compound  symmetry  system  observed  theory  result
AsBrSe  #11  -  -  CAM-B3LYP  computed smallest direct gap 3.949 eV
cadmium selenide  #160  -  CdSe (α, P63mc): band gap 1.74 eV (298 K)  MS-B86bl  computed smallest direct gap 0.873 eV
MgSiTe4Tl2  #121  under uniaxial strain of -1.5% in the [100] direction  -  HSE06  computed smallest direct gap 1.146 eV; strain energy 0.567 meV/atom; longitudinal stress in uniaxial tension (+) or compression (−) -0.380 GPa
scandium aluminate  #31  -  -  HSE06  computed smallest direct gap 5.080 eV